Simulation summary

- hexagonal YFO (P6₃cm, no. 185): r2SCAN+U (remark: the magnetic order is undecided) site magnetic moment (max.) 3.86 Bohr magnetons, net magnetization 0.00 T, lowest energy among non-FM spin configurations, referenced to FM -133 meV per magnetic atom; vs experimental value: YFeO3 (orthoferrite, Pnma): saturation magnetisation = 0.0105 T (single crystal)
- Cs2CrTe2 (Ibam): DFT (r2SCAN) (remark: the magnetic order is undecided) site magnetic moment (max.) 3.72 Bohr magnetons, net magnetization 0.21 T, lowest energy among non-FM spin configurations, referenced to FM 4 meV per magnetic atom
- Hf-V compound Hf₃V (P6₃/mmc, no. 194): DFT-PBEsol site magnetic moment (max.) 1.20 Bohr magnetons, net magnetization 0.18 T, absolute value of the spin polarization at EF 23 %, lowest energy among non-FM spin configurations, referenced to FM 15 meV per magnetic atom
- copper gold oxide (CuAu₂O₄) (P2₁/c, no. 14): r2SCAN+U site magnetic moment (max.) 0.65 Bohr magnetons, net magnetization 0.00 T, lowest energy among non-FM spin configurations, referenced to FM -13 meV per magnetic atom
- iron ruthenium oxide (Fe₃RuO₆) (R3, no. 146): DFT (r2SCAN) site magnetic moment (max.) 3.67 Bohr magnetons, net magnetization 0.46 T, lowest energy among non-FM spin configurations, referenced to FM -209 meV per magnetic atom
- nickel manganese oxide (Ni₂MnO₃) (P3̄m1, no. 164): DFT (r2SCAN) site magnetic moment (max.) 4.08 Bohr magnetons, net magnetization 0.00 T, lowest energy among non-FM spin configurations, referenced to FM -160 meV per magnetic atom
- Ca₇Si₃O (Cmcm, no. 63): DFT (r2SCAN) (remark: the magnetic order is undecided) site magnetic moment (max.) 0.17 Bohr magnetons, net magnetization 0.00 T, lowest energy among non-FM spin configurations, referenced to FM -1 meV per magnetic atom
- titanium tungsten oxide (Ti₃WO₈) (P2/m, no. 10): r2SCAN+U site magnetic moment (max.) 0.84 Bohr magnetons, net magnetization 0.00 T, lowest energy among non-FM spin configurations, referenced to FM -129.8 meV per magnetic atom
- sodium aluminum chromium oxide (NaAlCr₄O₈) (F4̄3m, no. 216): r2SCAN+U site magnetic moment (max.) 2.40 Bohr magnetons, net magnetization 0.00 T, lowest energy among non-FM spin configurations, referenced to FM -33 meV per magnetic atom
- Eu-Cu-Ag-In compound Eu₂Cu₃Ag₆In₈ (R3̄m, no. 166): DFT (r2SCAN) (remark: the magnetic order is undecided) site magnetic moment (max.) 6.89 Bohr magnetons, net magnetization 0.00 T, absolute value of the spin polarization at EF 0.00 %, lowest energy among non-FM spin configurations, referenced to FM -3 meV per magnetic atom
- barium tantalum nitride (BaTaN₂) (P4/nmm, no. 129): DFT (r2SCAN) site magnetic moment (max.) 0.09 Bohr magnetons, absolute value of the spin polarization at EF 0.00 %
- copper zinc oxide (Cu₂Zn₃O₅) (I4̄m2, no. 119): r2SCAN+U site magnetic moment (max.) 0.66 Bohr magnetons, net magnetization 0.00 T, lowest energy among non-FM spin configurations, referenced to FM -11 meV per magnetic atom
- CuCoVO4(OH) (P212121): DFT (r2SCAN) site magnetic moment (max.) 2.47 Bohr magnetons, net magnetization 0.25 T, lowest energy among non-FM spin configurations, referenced to FM -20 meV per magnetic atom
- Fe-Co-Ni compound Fe₅Co₂Ni (P4/mmm, no. 123): DFT (r2SCAN) site magnetic moment (max.) 3.04 Bohr magnetons, net magnetization 2.39 T, absolute value of the spin polarization at EF 52 %, lowest energy among non-FM spin configurations, referenced to FM 198 meV per magnetic atom
- Hf-Co-Sn compound HfCoSn (P6̄2m, no. 189): DFT (r2SCAN) site magnetic moment (max.) 1.24 Bohr magnetons, net magnetization 0.00 T, absolute value of the spin polarization at EF 0.00 %, lowest energy among non-FM spin configurations, referenced to FM -73 meV per magnetic atom
- barium aluminum vanadium oxide (BaAl₂VO₆) (Cmc2₁, no. 36): r2SCAN+U (remark: the magnetic order is undecided) site magnetic moment (max.) 0.76 Bohr magnetons, net magnetization 0.09 T, lowest energy among non-FM spin configurations, referenced to FM 0.0 meV per magnetic atom
- Sc-Fe-Co compound Sc₂Fe₃Co (P4₃32, no. 212): DFT (r2SCAN) site magnetic moment (max.) 2.61 Bohr magnetons, net magnetization 0.90 T, absolute value of the spin polarization at EF 25 %, lowest energy among non-FM spin configurations, referenced to FM 207 meV per magnetic atom
- Zr-V compound ZrV (Pm3̄m, no. 221): DFT (r2SCAN) site magnetic moment (max.) 2.52 Bohr magnetons, net magnetization 0.00 T, absolute value of the spin polarization at EF 0.00 %, lowest energy among non-FM spin configurations, referenced to FM -228 meV per magnetic atom
- ZnTcO3 (R3c): DFT (r2SCAN) site magnetic moment (max.) 1.59 Bohr magnetons, net magnetization 0.00 T, lowest energy among non-FM spin configurations, referenced to FM -159 meV per magnetic atom
- Mn₂Fe₂AsSe₂ (P2₁/m, no. 11): DFT (r2SCAN) (remark: the magnetic order is undecided) site magnetic moment (max.) 4.37 Bohr magnetons, net magnetization 0.00 T, absolute value of the spin polarization at EF 0.00 %, lowest energy among non-FM spin configurations, referenced to FM -36 meV per magnetic atom
- lithium calcium scandium oxide (Li₂Ca₅Sc₄O₁₀) (R3̄m, no. 166): DFT (r2SCAN) site magnetic moment (max.) 0.10 Bohr magnetons, net magnetization 0.04 T, absolute value of the spin polarization at EF 1 %
- Ti-Fe-Co compound Ti₄Fe₃Co (Im3̄m, no. 229): DFT (r2SCAN) site magnetic moment (max.) 1.23 Bohr magnetons, net magnetization 0.13 T, absolute value of the spin polarization at EF 58 %
- Sc-Zr compound ScZr (R3̄m, no. 166): r2SCAN+D4 site magnetic moment (max.) 0.10 Bohr magnetons, net magnetization 0.00 T, absolute value of the spin polarization at EF 0.00 %, lowest energy among non-FM spin configurations, referenced to FM -6 meV per magnetic atom
- dysprosium iron boride (DyFeB₄) (P4/mmm, no. 123): DFT (r2SCAN) (remark: 4f moments left out) site magnetic moment (max.) 1.23 Bohr magnetons, net magnetization 0.00 T, absolute value of the spin polarization at EF 0.00 %, lowest energy among non-FM spin configurations, referenced to FM -71 meV per magnetic atom